Task: estimate the r2SCAN result for Ta incorporated on the Mo sublattice in MoP in P-6m2.
Answer: Bader charge of Ta 1.38 e, magnetic moment of Ta 0 μB, relaxation volume 2.8 Å³, shortest Ta-P distance 2.48 Å and shortest Ta-Mo distance 3.20 Å

Q: What does r²SCAN on r²SCAN+rVV10 geometries give for the reaction Zr-O + NH3 → Zr-NH2 + H-O of one molecule with one Zr-O bond in a-ZrSiO4 (a single typical 1.99 Å bond between the attacked Zr (bound to 6 O) and the leaving O (bound to 3 Zr, angles to the bond 107° and 119°)) (remark: the same calculation in r2SCAN+rVV10 missed its lab check on reaction energies; a learned potential made the glass; other bonds change too; the search is unsure in glasses with a metal; the attacked bond doesn't fully break)?
A: The reaction energy (from the free gas and the empty glass, negative if favourable) is 1.30 eV.

Q: What does harmonic transition-state theory on RPBE//rev-vdW-DF2 give for the reaction Co(iPr-dad)2* → Co(iPr-dad)* + iPr-dad* on Si-terminated CoSi2(111) precovered with 5.4 Cl per nm² (1.49 nm² cell, iPr-dad: 1,4-diisopropyl-1,4-diazabutadiene) (remark: DFT didn't follow the whole path; may be too fast, as any rise to the separated fragments isn't counted)?
A: The log10 of the reaction probability per collision from the gas (300 °C, if the layer doesn't block it) is -26.4.

Q: What does HSE06 ΔSCF on r²SCAN+rVV10 geometries give for an O atom (bonded to H and C, and to Si of the surface) of intact adsorbed EtOH on bare β-Si3N4(10-10) (coverage 0.76 per nm²) (remark: its lab check passed, but had no case like this; a bond of the surface opens)?
A: The core-level O 1s binding energy (from the vacuum level of the adsorbate-free surface, calibrated to one measured line) is 541.78 eV.

Q: What does r²SCAN+rVV10 give for rutile TiO2 with 1 La for Ti and 1 V for Ti in 16 formula units (lowest arrangement found, stress-free, space group P1) (remark: not checked against measurements; the rutile cell is partly reconstructed; the rutile cell can't hold a distortion that may lower it)?
A: The effective coordination number of V is 4.4, the largest displacement of V from its ideal site is 0.28 Å, the mean bond length of La is 2.310 Å, the shortest bond of La is 2.251 Å, the effective coordination number of La is 6 and the largest displacement of La from its ideal site is 0.36 Å.

Q: What does ωB97M-V//ωB97X-D3(BJ) give for the gas-phase dissociative electron attachment e⁻ + VHEt3 → VHEt2 + C2H5⁻ (remark: not checked against measurements)?
A: The thermochemical threshold energy at 0 K is 1.97 eV.

Q: What does r²SCAN on r²SCAN+rVV10 geometries give for a surface Hf atom (bonded to 6 O, and to O of the adsorbate; 1.6 Å below the adsorbate-free surface's top heavy atom; one of 3 alike) beside intact adsorbed Co(CO)3(NO) on hydroxylated m-HfO2(-111) with terminal and bridging OH coverages of 2.3 and 2.3 nm⁻² (areal coverage of 0.76 per square nanometer) (remark: a bond of the surface opens)?
A: The Bader charge of Hf (ground state) is 2.66 e, the Bader charge of Hf (with the core hole, counting its charge) is 2.78 e and the range of the initial-state Hf 4f7/2 shifts over the like atoms (highest less lowest) is 0.14 eV.

Q: What does HSE06 give for Mn on Ga's site next to a vacancy of N in wurtzite GaN in P63mc (charge +2, spin 3/2, about Cs symmetry, nucleus: Ga with 4 N at 1.93 to 1.98 Å, 3.08 Å from the atom with the most spin, mean of 2 alike) (remark: may be spin-contaminated; the isotropic part lacks core polarization)?
A: The principal ⁶⁹Ga hyperfine value (smallest in size) is 12.9 MHz, the principal ⁶⁹Ga hyperfine value (middle in size) is 13.7 MHz and the principal ⁶⁹Ga hyperfine value (largest in size) is 17.3 MHz.

Task: estimate the B2GP-PLYP-D3(BJ)//ωB97X-D3(BJ) result for the gas-phase ion-pair formation e⁻ + Y(iPr)Cl2 → Y(iPr)Cl⁺ + Cl⁻ + e⁻ (remark: not checked against measurements).
Answer: thermochemical threshold energy at 0 K 7.48 eV

Task: estimate the HSE06 result for V_Si near the interface of SiO2 on the polar faces of 4H-SiC, model 4 (1.3 Å into the 4H-SiC from interface 2, the C face, (000-1), of 4H-SiC against SiO2, at a site bonded to 4 C, Fermi level at the VBM of 4H-SiC, against Si) (remark: one site in one model; the defect moves or rebonds away from this site; includes a wider rearrangement of the stack; its rebonding leaves an atom further out short of a bond; not checked against measurements).
Answer: formation energy (charge 0) 4.03 eV

Task: estimate the PBEsol ΔSCF on r²SCAN+rVV10 geometries result for an O atom (bonded to Mo) of intact adsorbed MoO2Cl2 on adsorbate-free In2O3(111) in the bixbyite structure (areal coverage of 0.56 per square nanometer) (remark: its lab check passed, but had no case like this; at best metastable, as a reacted form is lower; less sure, as electrons probably drifted into a level that the hole pulls down).
Answer: core-level O 1s binding energy (from the vacuum level of the adsorbate-free surface, calibrated to one measured line) 536.58 eV and core-level O 1s binding-energy shift (relative to the substrate's own line) 1.47 eV

Q: What does HSE06 give for interstitial O near the a-HfO2/a-In2O3 interface (2.3 Å from interface 2 in a-In2O3, coordinated by 1 In and 1 O in the +2 charge state and by 3 In in the -2 charge state) (remark: one site in one model; this method missed its lab check)?
A: The isotropic O-17 hyperfine coupling of the atom with the most spin (charge state +1) is -46.3 MHz.